CH3NC(CH2)NCH3* on Ru(10-11) by r2SCAN+rVV10//rev-vdW-DF2 (remark: the same calculation in rev-vdW-DF2 missed its lab check) → formation energy taking CH4(g), NH3(g) and H2(g) as reference states 2.87 eV
amorphous InGaZnO4 quenched at 270 K/ps, O atom (bonded to 2 In, 1 Ga and 1 Zn; 3.92 Å from the defect) at interstitial H (charge +1; as a hydroxyl; nearest metals Zn at 2.4 Å, Zn at 2.5 Å, Ga at 2.6 Å, In at 2.8 Å and Zn at 2.8 Å) by LAK on r2SCAN geometries (remark: such values missed their lab check; a learned potential made the glass; includes a lasting rearrangement of the glass) → ¹⁷O quadrupole coupling constant (C_Q) 2.89 MHz
germanium, F interstitial defect (F_i), q = -1, no scattering by free electrons or holes by HSE06 (partly with r2SCAN force constants) + T-matrix and Boltzmann transport (remark: the same calculation in r2SCAN missed its lab check on dopants that give free carriers) → defect concentration nd that lowers κL by 10% at 300 K 3.8e+19 cm^-3
clean Au(111) single-crystal surface, ordered monolayer of the thiol C12H10S (R-SH → RS* + ½ H2, R = biphenyl-4-yl), packing density 3.43 molecules/nm², 1 per supercell by rev-vdW-DF2 (remark: without the metal adatoms that real thiolates bind; without the herringbone reconstruction) → average number of bonds formed with the substrate 2 per molecule, average S–Au bond length (molecule–surface) 2.48 Å
baddeleyite-type hafnium(IV) oxide, N interstitial defect (N_i), total magnetic moment 0 μB for q = +1 and 1 μB for q = 0, metastable configuration at q = 0 by HISS (remark: depends on the cell's size; this method missed its lab check) → (+1/0) donor level above the valence band 6.32 eV, (+1/0) donor level below the conduction band 0.25 eV
V_O near the interface of orthorhombic Hf0.5Zr0.5O2 with its (100) face on amorphous SiO2, 3.0 Å into the orthorhombic Hf0.5Zr0.5O2 from interface 2, at a site bonded to 2 Hf + 1 Zr, Fermi level at the VBM of orthorhombic Hf0.5Zr0.5O2, against O2 molecules by HSE06 (remark: one site in one model; not converged with the cell's size; not checked against measurements) → E_f (q = 0) 6.17 eV
bond scission in SiH3I* yielding SiH3* + I* on TiSi2(111) (Strukturbericht C54, Si-terminated, 15.4 preadsorbed Si* per nm²), periodic surface cell of 1.36 square nanometres by harmonic transition-state theory on RPBE//rev-vdW-DF2 (remark: the surface itself rearranges; the layer is metastable) → log10 of the probability of reaction per surface impingement from the gas at 300 °C -9.1
amorphous multicomponent oxide with In, Ga and Zn cations in a mole ratio of 4:1:1, O atom (bonded to 3 In and 1 Zn; 3.30 Å from the defect) at an O vacancy holding two H (charge 0; as two H on metals; the missing O was bonded to 3 In and 1 Ga; nearest metals In at 2.2 Å, In at 2.2 Å, In at 2.2 Å, Ga at 2.3 Å and In at 3.1 Å) by LAK on r2SCAN geometries (remark: such values missed their lab check; a learned potential made the glass) → ¹⁷O quadrupole coupling constant (C_Q) 2.33 MHz
reaction AsH(CF3)(g) + e⁻ → AsH(g) + CF3⁺(g) + 2e⁻ by ωB97M-V//ωB97X-D3(BJ) (remark: not checked against measurements) → thermodynamic threshold energy at 0 K 11.49 eV
WHCp adsorbed on W(110) by r2SCAN+rVV10//rev-vdW-DF2 (remark: the same calculation in rev-vdW-DF2 missed its lab check) → formation energy w.r.t. W(s) + CH4(g) + H2(g) 4.33 eV
HfO2-on-silicon system with (001) substrate orientation, Si atom (bonded to 1 H at 1.49 Å, 1 O at 1.64 Å and 2 Si at 2.32 to 2.33 Å; 0.6 Å into the Si from the interface) in a stack by PBEsol ΔSCF on HSE06 geometries (remark: atoms' shifts narrowly missed their lab check; one small model of the interface; the frozen core made Si's shifts 12% too large in test molecules) → Si 2p core-electron binding energy shift (ΔCEBE), with the average inside the silicon set to zero 0.76 eV, ΔEB(Si 2p, initial state) relative to the Si interior mean 0.23 eV, final-state (relaxation) component of the Si 2p chemical shift referenced to the mean peak position inside the silicon 0.53 eV
bare Si(100), with buckled dimers (p(2×2)), band of the rock of CH3 bonded to N (mixed with the antisymmetric deformation of CH3 bonded to N; the highest in wavenumber of 3 such; one mode per cell) at the reacting site after the step SiMe3(NMe2) → SiMe3* + NMe2*, 1.2 nm² cell by PBEsol (remark: not checked against measurements; the product may have lower forms; rough, from few k-points) → in-plane IR intensity per cell (x + y) 100 km/mol
α-cristobalite SiO2(101) with 4.9 single silanols per nm², band of the C-C stretch of CH bonded to two C and Hf (mixed with the bend of CH bonded to two C and Hf; the highest in wavenumber of 3 such; 2 modes per cell) at the reacting site after the step O-H* + Hf(MeCp)2Me(OMe) → O-Hf(MeCp)2(OMe)* + CH4, 1.6 nm² cell by rev-vdW-DF2 (remark: not checked against measurements; the product may have lower forms) → integrated IR absorption intensity per cell, polarised along the surface normal 1.3 km/mol
beta-trisilicon tetranitride (P6_3/m, #176), Cd on the Si site (Cd_Si) by r2SCAN with HSE06 band edges (remark: a further charge may be stable) → highest stable defect charge state 0.00 e, lowest thermodynamically stable charge state -2 e
isolated neutral N–Sc atom pair, lowest-lying state found, unrestricted orbitals by scalar-relativistic PBE0 (remark: unlike r2SCAN's) → N↑ − N↓ at 0.4 Å separation 2, N↑ − N↓ at 0.45 Å separation 2
Rh2MoO6 (P42/mnm), r2SCAN structure by PBEsol + Boltzmann transport with a constant mean free path (remark: the same calculation in r2SCAN missed its lab check; it has a gap, or nearly one, in some functional, so may be no metal; the mean Hall coefficient's sign depends on the scattering that is assumed) → low-field ordinary Hall constant at 295 K for a field applied along the a direction (positive if hole-like) 5.71 ×10⁻¹⁰ m³/C, RH (ordinary, B → 0, B ∥ c, T = 295 K, negative if electron-like) -3.20 ×10⁻¹⁰ m³/C, ordinary Hall effect (OHE) coefficient averaged over orientations at 295 K (weak field, negative for electrons) 2.74 ×10⁻¹⁰ m³/C